F-43m AlAs(110) on Fm-3m ScN(100) by r²SCAN+rVV10 with HSE06 band edges => VBO (AlAs − ScN) 0.296 eV, CBO (AlAs − ScN) 1.35 eV
trigonal Si3N4 (10-10) deposited on AlInP2 (112) [zincblende (110)] by r²SCAN+rVV10 with HSE06 band edges => VBO (Si3N4 − AlInP2) -1.95 eV, CBO (Si3N4 − AlInP2) 2.00 eV